- Mo₂S₆Se₄W₃ [Cm], atomically thin sheet, 1-layer-thick film: rev-vdW-DF2 electron affinity 4.10 eV
- CuC2NH2Br [P-1], sheet, 2 layers: rVV10 electron affinity 3.89 eV
- FHfS₂Tl(010) surface [P2₁/m], 3.6 Å thick film: HSE electron affinity 3.65 eV
- BeCd₄SSe₄(112̄0) surface [R3m], 8.2 Å thick film: N12-SX electron affinity 3.67 eV